Calculated properties

Si2GeSn (P-4m2, No. 115) / DFT (r2SCAN) / theoretical widest gap near the Fermi level 0.409 eV / theoretical gap between filled and empty levels 0.409 eV
SnPbSTe (R3m, No. 160), Te-site As (As_Te), 1 in 7 / DFT-PBE / theoretical widest gap near the Fermi level 0.250 eV / theoretical gap between filled and empty levels 0.000 eV
beta-Si3N4, neutral N vacancy defect (v_N) (site 1 of 2), 28-atom cell / DFT-PBE (remark: doubtful) / theoretical widest gap near the Fermi level 2.246 eV [expt.: undoped Si3N4 (amorphous): band gap 5.0 eV (298 K)]
InAl5P3As3 (Cm, No. 8), As-site Si (Si_As) (site 2 of 2), 11.1% Si / hybrid DFT (HSE06) / theoretical widest gap near the Fermi level 1.271 eV / theoretical gap between filled and empty levels 0.000 eV